trigonal Al3As2Sb in P3m1, #156, on the lattice of Ga3As2Sb; MACE-MPA-0 (machine-learned potential); isotropic shear modulus μ (Hill approximation) 28.45 GPa; polycrystalline Young's modulus (Hill) 73.61 GPa; elastic constant C11 101.8 GPa; elastic constant C12 38.19 GPa; elastic constant C13 35.23 GPa; elastic constant C33 114.6 GPa
trigonal Cd6S2Se3Te in P3m1, #156; GGA-PBEsol; isotropic shear modulus μ (Hill approximation) 14.38 GPa; polycrystalline Young's modulus (Hill) 39.48 GPa; elastic constant C11 71.91 GPa; elastic constant C12 45.68 GPa; elastic constant C13 37.51 GPa; elastic constant C33 82.46 GPa
defect chalcopyrite zinc selenogallate; GGA-PBE; isotropic shear modulus μ (Hill approximation) 23.62 GPa; polycrystalline Young's modulus (Hill) 58.39 GPa; elastic constant C11 55.54 GPa; elastic constant C12 25.10 GPa; elastic constant C13 27.76 GPa
hexagonal ordered Sc0.75Al0.25N in P-6m2, #187; GGA-PBEsol; isotropic shear modulus μ (Hill approximation) 75.42 GPa; polycrystalline Young's modulus (Hill) 198.0 GPa; ν (Hill average) 0.313; polycrystalline longitudinal elastic wave velocity vl 8.706 km s⁻¹; shear sound speed (polycrystalline) 4.545 km s⁻¹